Computed values

## Sr3Ca3Pb2O8 (R3m)
HSE results
computed bandgap energy: 2.35 eV

## Ba2YBiO6 (C2/m)
HSE results
computed bandgap energy: 3.74 eV

## Ga6Al4O15 (C2/m)
r²SCAN results
computed bandgap energy: 3.03 eV
lab value: (Al0.4Ga0.6)2O3 (alloy, ε): optical gap 5.9 eV (direct gap assumed, mist-CVD film)

## CaScO(BO3) (Pnma)
DD-RSH-CAM results
computed bandgap energy: 8.27 eV

## Pt2In2As (P3m1)
r²SCAN results
computed bandgap energy: 0.00 eV

## SrPbSe2 (R-3m)
HSE results
computed bandgap energy: 2.11 eV

## spinel MnIn2O4
HSE results
computed bandgap energy: 2.34 eV

## IrGeP (Pmn21)
G0W0 with spin-orbit coupling results
computed bandgap energy: 0.38 eV

## AgMg2InS4 (Cmmm)
HSE results
computed bandgap energy: 0.82 eV

## CaLuTaN3 (C2/m)
HSE results
computed bandgap energy: 0.00 eV

## GaSiCN (P3m1)
G0W0 with spin-orbit coupling results
computed bandgap energy: 4.39 eV

## Cd2HfNbO6 (R3)
HSE results
computed bandgap energy: 3.33 eV

## CaAu2 (Fd-3m)
r²SCAN results
computed bandgap energy: 0.00 eV

## Li2CaTiO4 (I-42m)
r²SCAN results
computed bandgap energy: 4.98 eV

## Ca2Zr7O16 (P-1)
HSE results
computed bandgap energy: 5.32 eV

## IrTa3O9 (P63)
r2SCANh results
computed bandgap energy: 2.76 eV